DFT results

r2SCAN meta-GGA predicts that Tl2Pb2CuO6 (I4/mmm) (at 2.5 GPa) has a D(E) averaged from about 0.4 eV below to about 0.4 eV above E_F of 0.094 states/eV per atom.
DFT (PBE) gives ordered Sn0.5Ge0.5 (No. 51) ([100] axis strained uniaxially by -0.8%) (remark: doubtful) a D(E) averaged from about 0.2 eV below to about 0.2 eV above E_F of 0.086 states/eV per atom.
DFT (PBE) gives BaMg2Sb2 (No. 164) a calculated band gap E_g of 0.84 eV.
r²SCAN+rVV10 predicts that ClIS (No. 148) has an electron effective mass m* of 2.14 mₑ.